[r2SCAN with HSE06 band edges] anatase titanium dioxide, point defect Ru_i (remark: a lower state may be missing; less sure for a partly filled d or f shell; the host's gap is unsure): transition level above valence band (+3/+2) = 2.40 eV, transition level below conduction band (+3/+2) = 1.23 eV, transition level above valence band (+2/0) = 3.32 eV, transition level below conduction band (+2/0) = 0.32 eV